## tetragonal Ba₂Au₄Zn₃Sn in P-4m2
DFT (r2SCAN) results
average atomic basin volume of barium from Bader analysis: 25.9 Å3
average atomic basin volume of gold from Bader analysis: 27.7 Å3
average atomic basin volume of zinc from Bader analysis: 16.3 Å3
average atomic basin volume of tin from Bader analysis: 23.7 Å3

## NiGeSe in P21/c
DFT (r2SCAN) results
average atomic basin volume of nickel from Bader analysis: 12.3 Å3
average atomic basin volume of germanium from Bader analysis: 16.5 Å3
average atomic basin volume of selenium from Bader analysis: 21.3 Å3

## tetragonal CoSi₄ in I4/mmm
DFT (r2SCAN) results
average atomic basin volume of cobalt from Bader analysis: 12.5 Å3
average atomic basin volume of silicon from Bader analysis: 14.3 Å3

## orthorhombic SrCu₃Zn₂ in Cmcm
DFT (r2SCAN) results
average atomic basin volume of strontium from Bader analysis: 19.7 Å3
average atomic basin volume of copper from Bader analysis: 17.5 Å3
average atomic basin volume of zinc from Bader analysis: 15.9 Å3